r2SCAN+rVV10 predicts that KV3O8 (P21/m) has an elastic shear modulus of 22 GPa and a Young's modulus (Y) of 55 GPa.
r2SCAN+rVV10 gives GdIn17As6Se36 (P1, #1) an elastic shear modulus of 14 GPa and a Young's modulus (Y) of 37 GPa.
r2SCAN+rVV10 predicts that Hf6Ge7Se7 (I4/mmm, #139) has an elastic shear modulus of 65 GPa and a Young's modulus (Y) of 160 GPa.
r2SCAN+rVV10 predicts that the barium molybdenum telluride BaMo3Te3 (P63/m, #176) has an elastic shear modulus of 33 GPa and a Young's modulus (Y) of 83 GPa.
r²SCAN predicts that LiMgTiSbO6 (R3, #146) has an elastic shear modulus of 71 GPa and a Young's modulus (Y) of 180 GPa.
r²SCAN predicts that the K-Pt-Hg compound KPt2Hg4 (P4/mmm, #123) has an elastic shear modulus of 15 GPa and a Young's modulus (Y) of 41 GPa.
r²SCAN gives the Ir-Cu compound IrCu3 (P63/mcm, #193) an elastic shear modulus of 53 GPa and a Young's modulus (Y) of 147 GPa.
PBEsol predicts that Ta6CN2 (P312, #149) has an elastic shear modulus of 162 GPa and a Young's modulus (Y) of 412 GPa.
PBEsol predicts that the scandium tantalum carbide ScTa3C3 (Cmcm, #63) has an elastic shear modulus of 147 GPa and a Young's modulus (Y) of 368 GPa.
r²SCAN gives Y2TaGeC2 (P63/mmc, #194) an elastic shear modulus of 95 GPa and a Young's modulus (Y) of 233 GPa.
r²SCAN predicts that Mn4PtB4 (Immm) has an elastic shear modulus of 152 GPa and a Young's modulus (Y) of 364 GPa.
r²SCAN predicts that RuGa2 (Fddd) has an elastic shear modulus of 100 GPa and a Young's modulus (Y) of 254 GPa.